amorphous MoO$_{3}$ surface (4.1 OH nm⁻²) representing the native oxide on Mo relative to the amorphous SiO$_{2}$ surface (4.1 OH nm⁻²), initial uptake of tricarbonyl(trimethylenemethane)ruthenium after the inhibitor 3-hexyne (100 Pa; a layer with a one-molecule gap in each cell wherever it stays), precursor gas at 10 Pa by transition-state theory on HSE06-D3(BJ)//r²SCAN+rVV10 (no better than guessing on published processes) (remark: r2SCAN+rVV10 missed its lab check on sticking probabilities; first steps on ideal surfaces, not a film's selectivity; one patch of a glass that a learned potential made; the limits are for a further step that takes 1 s or no time; the reference surface relaxed to a lower form; the slab has a lower form; this approach missed its lab check on selectivity; uptake on oxidised Mo is rough) → lower limit of log10 of the uptake rate on oxidised Mo over that on SiO2 (250 °C) 1.4, lower limit of log10 of the uptake rate on oxidised Mo over that on SiO2 (350 °C) -0.6, upper limit of log10 of the uptake rate on oxidised Mo over that on SiO2 (250 °C) 3.7, upper limit of log10 of the uptake rate on oxidised Mo over that on SiO2 (350 °C) 6.1